Computed values

DFT-PBEsol predicts that AlScY2O6 in R-3 (ε_[0001] = +1.6%, uniaxial) has an atomic volume of 11.4 Å³/atom.

GFN1-xTB (tight binding) predicts that ordered Sn0.125Ge0.5625Si0.3125 in R3m has an atomic volume of 24.4 Å³/atom.

DFT-r2SCAN gives SnPtHf6 in P3 an atomic volume of 20.4 Å³/atom.

DFT-PBEsol predicts that AlInBP3 in Imm2 has an atomic volume of 18.6 Å³/atom.

OFR2 gives BiInAu3 in P3m1 (+2% biaxial strain parallel to (0001)) an atomic volume of 22.9 Å³/atom.

MS1 gives Al3In3P2As4 in P3m1 an atomic volume of 24.9 Å³/atom.

DFT-PBEsol predicts that Pd3Co in Cmmm has an atomic volume of 13.7 Å³/atom.

mBEEF gives Ca2Au3As4 in P4mm an atomic volume of 21.2 Å³/atom.